First-principles data

Compound; Space group; Theory; Remark; Result; measured
chalcopyrite AgGaSe2; I-42d, No. 122; HSE06 hybrid DFT; -; calculated smallest direct gap 1.419 eV; band gap 1.8 eV
Au3Ga; Pnma; DFT-LDA; doubtful: it includes the strain energy of another functional's geometry; energy relative to the Immm structure 0.13 meV/atom; -